First-principles data

LuMoO4(OH) [P21/c, No. 14], gap: HSE06, wavelength: 589, thickness: 500 by r²SCAN with independent particles and HSE06's gap -> spread of the onset of absorption between polarisations 0.16 eV, absorption coefficient at 589 nm 0.00 per μm, electronic permittivity by independent particles 4.16, Abbe number 29.7
SnTa2O6 [C2/c, No. 15], gap: G0W0, wavelength: 589, thickness: 500 by r²SCAN+rVV10 with independent particles and G0W0's gap -> spread of the onset of absorption between polarisations 0.24 eV, absorption coefficient at 589 nm 0.00 per μm, electronic permittivity by independent particles 5.01, Abbe number 22.7
LiVO2 [I41/amd], gap: HSE06, wavelength: 589, thickness: 500 by r²SCAN+U with independent particles and HSE06's gap -> spread of the onset of absorption between polarisations 0.02 eV, absorption coefficient at 589 nm 0.00 per μm, limiting solar efficiency of a film 500 nm thick 5.5 %, electronic permittivity by independent particles 4.66, Abbe number 6.6
LiCuNbBr7 [C2, No. 5], gap: HSE06, wavelength: 589, thickness: 500 by r²SCAN+rVV10 with independent particles and HSE06's gap -> spread of the onset of absorption between polarisations 0.09 eV, absorption coefficient at 589 nm 21.94 per μm, limiting solar efficiency of a film 500 nm thick 29.5 %, electronic permittivity by independent particles 6.89